InBN2 (space group R-3m) by DFT (PBE) (remark: without LO-TO splitting) → highest zone-center phonon frequency 619 cm⁻¹
double perovskite Cs$_2$NaYCl$_6$, at a pressure of 1.5 GPa by DFT (r2SCAN) → calculated smallest direct gap 5.640 eV